First-principles data

| Crystal | Space group | Theory | Result |
|---|---|---|---|
| Mg2ZnIn3 | Cm | r2SCAN | colour CIELAB (L*) 94; colour CIELAB (a*) -1; colour CIELAB (b*) 1; colour CIELAB (C*) 1 |
| double perovskite Ba$_2$YReO$_6$ | - | r2SCAN | plasma frequency 1.85 eV; rms Fermi velocity 2.20 ×10⁵ m/s; resistivity times mean free path 33.5 ×10⁻¹⁶ Ω m²; spin polarisation of current 100 % |
| C6H5AgN2O2S | P21/c, #14 | r²SCAN+rVV10 | energy above hull 277 meV/atom; cohesive energy 4.85 eV/atom; density 2.66 g/cm³ |
| RbCuH$_2$F$_8$ | C2/m, #12 | r²SCAN shifted to the HSE06 gap | refractive index at 589 nm (at 5° from c) 1.88; refractive index at 589 nm (along b) 1.90; refractive index at 589 nm (nearly perpendicular to the bc plane) 1.97 |
| Nb$_4$GaSnC$_2$ | P$\bar{6}$m2, #187 | r2SCAN | resistivity times mean free path along worst axis 40.8 ×10⁻¹⁶ Ω m² |
| La$_2$YAg | P4mm, #99 | r2SCAN | mean Bader charge (La) 0.31 e; mean Bader charge (Y) 0.99 e; mean Bader charge (Ag) -1.57 e |
| Zr$_2$Ti$_3$S$_2$ | C2/m, #12 | r2SCAN | unscreened plasma energy of free electrons 2.75 eV; least unscreened plasma energy over polarisations 2.40 eV; lowest plasmon 20.17 eV; sunlight absorbed by an opaque piece 42 %; daylight through a 10 nm film 21 %; width of hyperbolic range 0.00 eV |
| Pd$_3$Se$_2$S | P4$_2$/mbc, #135 | r2SCAN | electrons per atom (filled shells, Pd 4d) 9.0; band centre from the valence band top (filled shells, Pd 4d) -2.33 eV; electrons per atom (filled shells, Se 4p) 4.3; band centre from the valence band top (filled shells, Se 4p) -3.31 eV; electrons per atom (filled shells, S 3p) 4.4; band centre from the valence band top (filled shells, S 3p) -3.64 eV |
| KBaUO$_4$ | I4mm, #107 | r²SCAN+U shifted to the HSE06 gap | refractive index at 589 nm (across c) 1.89; refractive index at 589 nm (along c) 1.97 |
| thallium yttrium uranium sulfide Tl4Y3US8 | R-3m, rhombohedral | r²SCAN+rVV10 | field gradient Vzz (Y) 1.88 ×10²¹ V/m²; field gradient's asymmetry (Y) 0.16 |
| C$_{24}$H$_{26}$N$_8$ | P$\bar{1}$, #2 | HSE06 | calculated band gap 3.73 eV |
| TiVCo | Cmcm, #63 | r2SCAN | log moment slope with log volume 2.26; hydrostatic bulk modulus 171 GPa |
| Cs$_2$RhOCl$_5$ | Cmcm, #63 | HSE06 | calculated band gap 2.62 eV |
| Ca$_3$Al$_2$Sb$_4$ | Pnnm, #58 | r²SCAN+rVV10 | energy above hull 4 meV/atom; cohesive energy 3.65 eV/atom; density 4.22 g/cm³; formation energy with spin-orbit coupling -0.841 eV/atom |
| Li$_3$Tl$_3$CdCl$_8$ | R$\bar{3}$m, #166 | r²SCAN + spin-orbit coupling | r2SCAN gap with the coupling 2.31 eV |
| SrNiF$_4$ | I4/mcm, #140 | r²SCAN+U | mean spins with what they induce (Ni) 2 μB |